Calculated properties

| crystal | case | method | remark | IR intensity gained per cell (single-line equivalent at equal height) [km/mol] |
|---|---|---|---|---|
| α-cristobalite SiO2(101) with 4.9 single silanols per nm² | gain peak (mostly the antisymmetric deformation of CH3 bonded to O) in the infrared difference spectrum (after less before, reacting groups only, field normal to the surface, 20 cm-1 line width) of the step Hf-O-H* + Ti(OMe)4 → Hf-O-Ti(OMe)3* + MeOH (earlier: HfCl4 binds at O-H and loses Cl as HCl, then H2O replaces the grafted group's Cl with OH, releasing HCl (three times)), 1.6 nm² cell | r2SCAN+rVV10 | not checked against measurements; the product may have lower forms | 9.0 |
| otherwise H-covered Si(001)-2×1 | gain peak (mostly the umbrella of CH3 bonded to Ge) in the infrared difference spectrum (after less before, reacting groups only, field normal to the surface, 20 cm-1 line width) of the step SiH3CH3(g) → SiH3* + CH3* (at the two atoms of one dimer (bare Ge and bare Ge)), 2.4 nm² cell | r2SCAN+rVV10 | not checked against measurements; the product may have lower forms | 2.3 |
| Ru(0001) (clean) | gain peak (mostly the C-O stretch of O bonded to C and Ru) in the infrared difference spectrum (after less before, reacting groups only, field normal to the surface, 20 cm-1 line width) of the step CoCp(CO)2 → Co(C5H5)(CO)* + CO*, computational cell 1.0 nm² in area | r2SCAN+rVV10 | not checked against measurements; the product may have lower forms | 14 |
| Si$_{0.5}$Ge$_{0.5}$(100) with every dimer's Si capped by OH and its Ge by H, the OH groups on alternate sides of the row | gain peak (mostly the rock of CH3 bonded to N) in the infrared difference spectrum (after less before, reacting groups only, field normal to the surface, 20 cm-1 line width) of the step O-H* + Hf(NMe2)4 → O-Hf(NMe2)3* + HNMe2, computational cell 1.2 nm² in area | r2SCAN+rVV10 | not checked against measurements; one random arrangement of the alloy; the product may have lower forms | 11 |